Computed values

crystal & system & method & remark & areal number density of film Zr to electrode Rh contacts [per nm²] & minimum Zr(film)–Rh(electrode) interatomic distance d_min [Å] & ⟨d⟩ of Zr(film)–Rh(electrode) contacts [Å] \\
\hline
a shorted capacitor of monoclinic (P21/c) Hf0.5Zr0.5O2 (001) between Rh(110) electrodes & 8 cation planes thick, ordered alloy, clamped to the polar phase's lattice, twofold axis a along the polar phase's long axis, fcc Rh strained to fit the film, abrupt single-domain model, at the narrower of its two interfaces & r2SCAN+rVV10 & not checked against measurements & 10.1 & 3.03 & 3.34 \\